Calculated properties

Within HSE06-D3(BJ)//r2SCAN+rVV10, the reaction ZrH* + F* + H2(g) → ZrH2* + HF(g) at a top Zr atom (originally bonded to 6 F; already out on the surface, 6.4 Å from its lattice site) on fluorinated monoclinic ZrO2(-111), with 18.0 F per nm² (in a rebuilt form of the surface, 1.33 nm² cell) (remark: not checked against measurements; includes a rearrangement of the surface; the surface has many rebuilt forms, and lower ones may exist; the surface is metastable, as it has a lower form) is found to have a ΔE_rxn for the ligand-uptake step of 1.60 eV.

Within ωB97M-V//r2SCAN+rVV10, the reaction AlCl3(CO)* + CO(g) → AlCl3(CO)2* at a top Al atom (originally bonded to 3 O) on bare amorphous Al2O3 surface (periodic surface cell, 1.11 nm² in area) (remark: not checked against measurements; a state may be metastable; one patch of a glass that a learned potential made) is found to have a ΔE_rxn for the ligand-uptake step of 0.47 eV.